Computed values

## an O vacancy near the interface of amorphous Al2O3 on monolayer WSe2, 2.1 Å into the amorphous Al2O3 from interface 2, at a site bonded to 3 Al
HSE06+D3(BJ) results
remark: one site in one model; shallow levels aren't counted; a lower structure may be missing
most stable charge state for E$_F$ at the valence band maximum of monolayer WSe$_2$: 2 e
energetically favored charge state for a Fermi energy at the bottom of the conduction band of single-layer WSe$_2$: 0.00 e